DFT results

Within PBE, NaYPt in F$\bar{4}$3m, no. 216 is found to have a calculated E$_{gap}$ of 0.0 eV.
TlNbSe$_{3}$ in P6$_{3}$mc, no. 186 was studied in HSE06, where its calculated E$_{gap}$ equals 0.0 eV.